Calculated properties

Compound  Space group  Case  Theory  Remark  r²SCAN adsorption energy difference ΔE_H* − ΔE_Cl* [eV]
NiCu4Ge  P2_1/m, monoclinic  slab: large  r2SCAN meta-GGA  +0.86 eV and +0.72 eV on other faces  0.50